We ran MACE-MPA-0 (machine-learned potential) on Cu2CdSnSeTe3 (Aem2, no. 39) and found that its average volume per atom is 30 Å³ per atom.
We ran LDA (VWN) on LaPd5Al4 (P4/mmm, no. 123) and found that its density of states within about 0.2 eV of the Fermi energy is 0.364 states/eV per atom.